First-principles data

Calculations on Rb2TeO3 (P321, no. 150) (-0.75% isotropic strain within the (0001) plane) with HISS yield a calculated band gap of 5.32 eV. With HSE06+D3(BJ), we obtain for MgBi2F12 (P-1) a calculated band gap of 4.92 eV. Calculations on Fe2Ni3Au (P4/mmm, no. 123) with LDA yield a calculated band gap of 0.00 eV. With HSE03, we obtain for HfTaNbMo3 (Cmm2) a calculated band gap of 0.00 eV. With PBEsol, we obtain for Ba3Ga2O6 (I4/mmm, no. 139) a calculated band gap of 0.96 eV. With r²SCAN-L, we obtain for B2 RhAl (-1% isotropic strain within the (110) plane) a calculated band gap of 0.00 eV. With PBE0, we obtain for CdTlAsSe (R3m, no. 160) a calculated band gap of 0.36 eV. Calculations on LaYMo2N6 (Amm2, no. 38) with rVV10 yield a calculated band gap of 0.90 eV. Calculations on BeCd2ZnSe4 (R3m, no. 160) with r²SCAN+D3(BJ) yield a calculated band gap of 1.46 eV. With PBEsol+SOC, we obtain for InGaAl4P6 (P3m1, no. 156) ((0001) biaxial strain, ε∥ = -3%, ε⊥ = 0) a calculated band gap of 0.60 eV. With OFR2, we obtain for Ti3RuCu4 (P4/mmm) a calculated band gap of 0.00 eV. With r²SCAN, we obtain for chalcopyrite MgSiN2 ((001) biaxial strain, ε∥ = +3%, ε⊥ = 0) a calculated band gap of 4.05 eV. Measurements on unstrained MgSiN2 (Pna21) find a band gap of 5.6 eV (X-ray emission and absorption). With r²SCAN0, we obtain for NaHgBiBr3Cl3 (P1) a calculated band gap of 4.89 eV. With HSEsol+SOC, we obtain for Ti5Zr (P-62m, no. 189) a calculated band gap of 0.00 eV. With HSE06, we obtain for LiNa2CuO2 (I4/mmm, no. 139) a calculated band gap of 3.35 eV. Calculations on Sr3STe2 (P-3m1) with ωB97X yield a calculated band gap of 6.85 eV. Calculations on β-cristobalite AlPO4 (F-43m) with BLYP yield a calculated band gap of 5.31 eV. Experiment gives AlPO4 (phase not stated) an optical gap of 8.1 eV. Calculations on PtPdCuSn (I-4m2) with HSEsol yield a calculated band gap of 0.00 eV. Calculations on Ge7STe6 (R-3m, no. 166) with revPBE0+SOC yield a calculated band gap of 0.81 eV. With v2-sregTM, we obtain for Cr3Ge (Pm-3n) (-4.5% biaxial strain in the (111) plane) a calculated band gap of 0.00 eV. As measured, unstrained Cr3Ge (A15, Pm-3n) has a band gap of 0 eV (a metal, no gap). Calculations on AgBa2Br5 (C2/c, no. 15) with HSE06 yield a calculated band gap of 3.59 eV. Calculations on PtAu2Cu9 (P-3m1, no. 164) with HSE06 yield a calculated band gap of 0.00 eV. Calculations on Cd6Te5Se (Cm) with GW (G0W0 from HSE06) yield a calculated band gap of 1.57 eV. With HSE06, we obtain for Pb4ZnCuO6 (C2/m) (on the lattice of Ba4ZnCuO6) a calculated band gap of 1.20 eV.